{"formula": "reaction CO* → C* + O* on Si-terminated CoSi2(111) precovered with 3.6 CO per nm²", "case": "slab area 1.12 × 10⁻¹⁴ cm² per cell", "xc": "rev-vdW-DF2", "length of the breaking C-O bond in the transition state [Å]": 2.82, "abs(ν_imag) at the TS, rigid slab [cm^-1]": 12, "net Bader charge of the adsorbate at the transition state [e]": -2.95, "ZPVE correction to the forward barrier height [eV]": -0.05}
{"formula": "aqueous conversion of C4H7NO4 (singlet, closed by a hydrogen bond from an acidic OH to another of its oxygens, protonated at amine N and carboxyl O) to C4H7NO4 (singlet, protonated at amine N and carboxyl O)", "case": "ligand, in any protonation state: L-aspartate", "xc": "ωB97M-V/SMD//B3LYP-D4 with no outer waters", "remark": "not checked against measurements", "standard Gibbs free energy change at 25 °C [kJ mol⁻¹]": 5.0}
{"formula": "O-vacancy defect near the interface between Al₂O₃ and GaN(0001)", "case": "0.8 Å into the amorphous Al2O3 from interface 1, the Ga face, (0001), of GaN against Al2O3, total charge 0, reaction: the O vacancy + H2 → 2 H on its cations", "xc": "DFT-r2SCAN", "remark": "one path at one site in one model; not checked against measurements", "energy of the initial state with respect to the neutral site plus free H₂ [eV]": 0.74, "transition-state energy relative to the isolated neutral site and gas-phase H₂ [eV]": 2.00, "final-state energy relative to the isolated neutral site and gas-phase H₂ [eV]": -0.17}
{"formula": "4H-SiC", "sg": "P63mc", "case": "interstitial Ta, 4H polytype, charge 0, spin 1/2, about C3v symmetry, nucleus: Ta with 6 C at 2.19 to 2.36 Å and 6 Si at 2.25 to 2.48 Å, part of the defect and with the most spin", "xc": "DD-PBE0 on HSE06 geometries", "remark": "transition-metal guests' couplings missed their lab check; much of the isotropic part may be the PAW potential's error; the PAW potential made test molecules' isotropic parts too large; the orbital term is left out, and may be large; the isotropic part lacks core polarization", "isotropic hyperfine coupling constant of ¹⁸¹Ta [MHz]": -175}
{"formula": "Mo (110), bare", "case": "reaction MoO2(acac)2 → C10H13MoO6* + H* (by C-H scission; MoO2(acac)2 = bis(acetylacetonato)dioxomolybdenum) at a full inhibitor layer of acetylacetone (enol) (bound by Hacac → C5H7O2* + ½ H2; 3.3 per nm²), less one molecule per cell,, supercell area 1.54 nm², p_gas = 10 Pa", "xc": "transition-state theory on rev-vdW-DF2//r2SCAN+rVV10", "remark": "not checked against measurements; the inhibitors move aside, over an unknown barrier; with estimated vibrations", "Arrhenius activation energy at 250 °C, relative to the adsorbed state [eV]": 0.65, "log10 of the rate constant from the adsorbed state in s⁻¹ at 250 °C": 6.8, "log10 of the reverse rate constant in s⁻¹ at 250 °C": 6.7, "log10 of the fraction of impinging molecules that react at 250 °C": 0.0}
{"formula": "W (110), bare", "case": "reaction [C2H5O]* + HfI4 → I* + [C2H5O]HfI3 at a full inhibitor layer of ethanol (bound by EtOH → C2H5O* + ½ H2; 6.7 per nm²), supercell area 1.48 nm², p_gas = 10 Pa", "xc": "transition-state theory on rev-vdW-DF2//r2SCAN+rVV10", "remark": "not checked against measurements; a lower path may exist; from a constrained structure, not a true saddle; with estimated vibrations", "Arrhenius activation energy at 250 °C, relative to the adsorbed state [eV]": 0.82, "log10 of the rate constant from the adsorbed state in s⁻¹ at 250 °C": 4.2, "log10 of the reverse rate constant in s⁻¹ at 250 °C": 3.9, "log10 of the fraction of impinging molecules that react at 250 °C": -9.5}
{"formula": "clean RuAl(110)", "case": "Mg atom (in C5H5Mg; bonded to 5 C, and to 2 Ru and Al of the surface) of reacted MgCp2 (split into C5H5Mg (on Al and Ru) and C5H5 (on Ru)), adsorbate coverage of 1.00 per nm²", "xc": "RPBE ΔSCF on r2SCAN+rVV10 geometries", "remark": "its lab check passed, but had no case like this; its calibration, in a metal, may not carry over; other products may be lower", "binding energy E_b of the magnesium 2p3/2 level with respect to the Fermi energy after calibration to one experimental line [eV]": 49.57}
{"formula": "a-InGaZnO (In:Ga:Zn = 5:1:6)", "case": "O atom (bonded to 4 Zn; 3.10 Å from the defect) at an O vacancy holding one H (charge +1; as H on metal; the missing O was bonded to 2 In and 2 Zn; nearest metals Zn at 1.9 Å, In at 2.0 Å, In at 2.2 Å, Zn at 2.4 Å and Zn at 3.0 Å)", "xc": "DFT-r2SCAN", "remark": "not checked against measurements; a learned potential made the glass; without the cell's charged background, about 0.2 eV higher per unit of positive charge; with the core hole its sign may differ", "initial-state oxygen 1s core-electron binding energy minus its mean value in the film without defects [eV]": 0.08, "defect-induced initial-state shift in the O 1s binding energy of the same atom [eV]": 0.09}
{"formula": "gaseous SiBr(NMe2)3⁺", "case": "doublet, cation of: bromotris(dimethylamino)silane", "xc": "ωB97X-D3(BJ)", "maximum N–Si–N valence angle [deg]": 111}
{"formula": "cubic Y2O3", "sg": "Ia-3", "case": "vacancy of Y, charge +1, spin 1, on the Y site with 6 O at a mean 2.28 Å, about C1 symmetry, nucleus: O with 3 Y at 2.15 to 2.26 Å, 3.29 Å from the atom with the most spin", "xc": "DFT-HSE06", "remark": "the state is in doubt", "isotropic ¹⁷O hyperfine constant A_iso [MHz]": -1.35, "electron–nuclear dipolar coupling constant T for ¹⁷O (A∥ = A_iso + 2T) [MHz]": -1.71, "e²qQ/h for ¹⁷O [MHz]": -0.83, "asymmetry of the EFG tensor": 0.83, "Voronoi spin population of the atom [electrons]": 0.019, "p-orbital spin population in the atom's PAW sphere [electrons]": 0.018}
{"formula": "surface decomposition of SiF₂I₂* to SiFI₂* + F* on the Si termination of NbSi₂(10-12)", "xc": "harmonic transition-state theory on rev-vdW-DF2", "remark": "this method missed its lab check on barriers; a lower path, on which other bonds change too, may exist; DFT didn't follow the whole path", "decadic logarithm of the forward rate coefficient in s⁻¹ at 200 °C": 5.0, "decadic logarithm of the forward rate coefficient in s⁻¹ at 300 °C": 6.2, "decadic logarithm of the forward rate coefficient in s⁻¹ at 400 °C": 7.1, "base-10 logarithm of the per-site reverse rate constant in s⁻¹ at 300 °C and unit coverages": -1.1, "log10 of the reactive sticking coefficient at 300 °C": -6.3}
{"formula": "monoclinic HfO2", "sg": "P21/c", "case": "C on O's site next to interstitial H, charge +1, on the O site with 3 Hf at 2.04 to 2.14 Å, atom: Hf with 6 O at 2.07 to 2.21 Å and 1 C at 2.18 Å, 2.2 Å from the defect", "xc": "r2SCAN ΔSCF", "remark": "such values missed their lab check, which had only other elements; the frozen core may make Hf's shifts 10 to 20% too large", "binding-energy shift of the Hf 4f photoemission peak from its position in the defect-free material [eV]": -0.39, "Hf 4f initial-state CLS vs. defect-free bulk [eV]": -0.18, "ΔE_B(Hf 4f) due to final-state effects (vs. the pristine host) [eV]": -0.21}
{"formula": "rutile TiO₂/SiO₂ (110) superlattice", "case": "2 and 1 cation planes in turn, stress-free, space group Cmmm, the ideal rutile cell's axes a ≤ b, single domain at 0 K and fixed strain", "xc": "DFT (LDA)", "remark": "the same calculation in r2SCAN+rVV10 missed its lab check; functionals give different space groups; undoped rutile TiO2 comes out much too soft", "minimum eigenvalue of the total (electronic + ionic) dielectric tensor": 33.2, "middle eigenvalue of the static dielectric tensor": 59.8, "maximum static dielectric eigenvalue ε_max": 205}
{"formula": "zinc blende Ge₀.₅Si₀.₅", "case": "W interstitial, under the most favourable growth conditions for the dopant, Δμ_W = -0.93 eV relative to the elemental phase", "xc": "r2SCAN with HSE06 band edges", "remark": "a lower state may be missing; the defect may not keep this charge in a larger cell; an unsure finite-size correction; not checked against measurements", "energy of formation for net charge +3 with the electron chemical potential at the VBM [eV]": 5.28}
{"formula": "monolayer of NbOCl₂ isostructural with NbOI₂", "case": "in a form with no polar shift, on the polar form's lattice", "xc": "r2SCAN+rVV10", "remark": "not checked against measurements", "energy referenced to the polar configuration [meV per 8-atom cell]": 36.99}
{"formula": "hydroxylated monoclinic-phase ZrO₂ (-111), bridging OH site density 4.5 per nm²", "case": "reaction O-Zr(NMe2)3* + O3 → O-Zr(NMe2)2(NMeCH2-OOOH)* (oxidant's insertion; following O-H* + Zr(NMe2)4 → O-Zr(NMe2)3* + HNMe2; the grafted Zr is bonded to two O of the surface), slab model with a 1.33 nm² lateral cell", "xc": "transition-state theory on HSE06-D3(BJ)//r2SCAN+rVV10", "remark": "not checked against measurements; a higher saddle may lie on the way; a lower path may exist; one determinant describes ozone poorly", "log10 of the rate in s⁻¹ per unoccupied site for gas-phase reactant at 1 Torr crossing the barrier at 400 °C": 4.0}
{"formula": "tetragonal (P42/nmc) HfO₂ with uncompensated O vacancies on 3.12% of the O sites", "case": "no applied stress or strain, modeled with a Hf₃₂O₆₂ cell", "xc": "r2SCAN+rVV10", "effective number of nearest neighbors of Hf": 6.4, "average bond length l_av of Hf [Å]": 2.138, "effective number of nearest neighbors of O": 3.3, "average bond length l_av of O [Å]": 2.138}
{"formula": "Al₃Lu", "sg": "Pm-3m", "case": "anti-site disordering, long-range order parameter S = 0.74, with 1 fully ordered and 0 fully disordered", "xc": "LDA on PBEsol geometries", "density of states at the Fermi level [states/(eV atom)]": 0.43, "energy per atom relative to the perfect crystal [eV/atom]": 0.146}
{"formula": "a-MgSiO₃", "case": "reaction Si-O + NH3 → Si-NH2 + H-O of one molecule with one Si-O bond, average of 3 typical bonds", "xc": "r2SCAN+rVV10", "remark": "barely checked against measurements; a learned potential made the glass; probably about 0.2 eV too low, to judge by coupled cluster on molecules; the search is unsure in glasses with a metal; at some sites the attacked bond doesn't fully break; includes the molecule's move from another atom, where it may react more easily", "E_TS − E(lowest state of the molecule beside the bond) [eV]": 2.36}
{"formula": "transition state for diffusion of F into the Si-terminated C54-TiSi2(111) surface", "case": "axes a < b < c, the most weakly bound atom of an adsorbed layer of 10.3 F atoms/nm² (7 per cell), with the others left on the surface, between its most stable site on the surface and that up to 2.15 Å deep", "xc": "rev-vdW-DF2", "remark": "the clean surface is partly reconstructed; the layer reconstructs the surface, and other reconstructions may be lower; a whole plane shifted sideways, so it may depend on the slab's size; the saddle leads to a state with a displaced host atom", "largest atomic displacement in the host lattice caused by all the cell's fluorine atoms together [Å]": 2.90, "substrate deformation energy per supercell caused by all its F atoms [eV]": 5.72}
{"formula": "dissociation of aqueous [Hf(C₆H₄O₂)(OH)₂(H₂O)₂] into H⁺ and [Hf(C₆H₄O₂)(OH)₃(H₂O)]⁻", "case": "ligand, in any protonation state: catecholate", "xc": "r2SCAN-D4/SMD//B3LYP-D4 with 12 explicit outer waters", "remark": "the same calculation in ωB97M-V/SMD missed its lab check; the method's mean absolute error on like measurements is 2.6 log units", "acidity constant pK_a at 25 °C": 4.1}
{"formula": "dissociative electron capture by gaseous RuO₂H₂ to give RuO₂H⁻ and atomic hydrogen", "xc": "r2SCAN-D4//ωB97X-D3(BJ)", "remark": "not checked against measurements", "thermochemical threshold E_th(0 K) [eV]": 0.36}
{"formula": "gas-phase reaction Si(OMe)3(OiPr) → SiH(OMe)3 + Me2CO", "xc": "ωB97M(2)//PBE0-D3(BJ)", "remark": "not checked against measurements", "enthalpy of reaction at 298 K [kJ mol⁻¹]": 170.3}
{"formula": "Sr-doped layered hexagonal ZnO (25% of cation sites, layers held flat)", "case": "fully relaxed, single Zn₃₆Sr₁₂O₄₈ SQS", "xc": "DFT-r2SCAN", "remark": "not checked against measurements", "energy above the wurtzite phase [meV per formula unit]": 144.4}
{"formula": "reaction Al(CH3)(Cp)* → Al(Cp)* + CH3* on Al-terminated θ-CuAl2(001)", "xc": "harmonic transition-state theory on r2SCAN+rVV10//rev-vdW-DF2", "remark": "the same calculation in rev-vdW-DF2 missed its lab check on barriers; a bond is so stretched that an adsorbate may be little more than its pieces; the barrier may be far too high, as the path may not begin at the reactant's lowest pose; the path may not begin at the reactant's pose", "decadic logarithm of the forward rate coefficient in s⁻¹ at 200 °C": 8.2, "decadic logarithm of the forward rate coefficient in s⁻¹ at 300 °C": 9.2, "decadic logarithm of the forward rate coefficient in s⁻¹ at 400 °C": 9.9}
{"formula": "amorphous InGaZnO₄", "case": "O atom (bonded to 3 In and 1 Zn; 2.53 Å from the defect) at an O vacancy holding one H (charge -1; as H on metal; the missing O was bonded to 3 In and 1 Ga; nearest metals Ga at 1.5 Å, Zn at 1.9 Å, Ga at 2.2 Å, Zn at 3.2 Å and Ga at 3.3 Å)", "xc": "DFT-r2SCAN", "remark": "not checked against measurements; a learned potential made the glass; metals trap two of the electrons, and in HSE06 such forms are almost never as stable as charge +1; without the cell's charged background, about 0.2 eV higher per unit of positive charge; with the core hole its sign may differ", "initial-state oxygen 1s core-electron binding energy minus its mean value in the film without defects [eV]": -0.60, "defect-induced initial-state shift in the O 1s binding energy of the same atom [eV]": -0.10}
{"formula": "wurtzite GaN", "sg": "P6₃mc", "case": "interstitial Ni (Niᵢ) diffusion, path: the lowest for long-range travel within one plane, charge 0", "xc": "DFT-r2SCAN", "remark": "not checked against measurements", "ΔP_min, lowest principal value of the transition-state elastic dipole tensor less the orientational average of the ground-state one (P > 0 for expansion) [eV]": -3.4, "intermediate principal value of the saddle-point elastic dipole tensor relative to the orientation-averaged ground state (positive = expansive) [eV]": 0.0, "max. principal value of the migration dipole tensor, transition state minus orientational average of the ground state (> 0 for expansion) [eV]": 5.0}
{"formula": "calcium–mercury neutral-atom pair in isolation", "case": "head-on impact, CM-frame energies, lowest electronic state obtained", "xc": "scalar-relativistic LDA", "remark": "not checked against measurements", "internuclear separation at closest approach for E = 1000 eV [Å]": 0.637, "internuclear separation at closest approach for E = 3000 eV [Å]": 0.4492}
{"formula": "SiOCH model surface of methylated a-SiO₂ (2.8 Si-CH₃/nm², 1.4 OH/nm²)", "case": "bis(ethylcyclopentadienyl)ruthenium adsorbed on a full inhibitor layer of butyl(dimethylamino)dimethylsilane (bound by SiMe2(nBu)(NMe2) + H* → SiC6H15* + C2H7N; 0.7 per nm²), 1.45 nm² of surface per supercell", "xc": "ωB97M-V//r2SCAN+rVV10", "remark": "not checked against measurements; one patch of a glass that a learned potential made; the slab may have a lower form", "E_ads of the molecule (negative = bound) [eV]": -0.79}
{"formula": "GaAl7N8", "sg": "Cm", "case": "interstitial O, an ordered alloy", "xc": "r2SCAN with HSE06 band edges", "remark": "a lower state may be missing; such peaks were too low in GaN", "peak emission energy E_em for electron capture at charge +1 (if radiative) [eV]": 2.76}
{"formula": "gas-phase reaction GaMe2(iBu) → GaMe2 + iBu", "xc": "r2SCAN-D4//PBE0-D3(BJ)", "remark": "not checked against measurements", "bond-breaking enthalpy at 298 K [kJ mol⁻¹]": 276.2}
{"formula": "acetylacetone (enol) adsorbed on chlorinated rutile TiO2(110), with 2.6 terminal Cl and 2.6 bridging Cl per nm²", "case": "molecular adsorption, coverage 0.87 nm⁻²", "xc": "RPBE-D3//r2SCAN+rVV10", "remark": "not checked against measurements; depends on the slab's thickness", "adsorption energy (negative if bound) [eV]": -1.04}